{"compound": "Ba₂Ta₂O₇", "space_group": "Cmcm", "method": "HSE", "total magnetic moment per atom [Bohr magnetons per atom]": 0.00}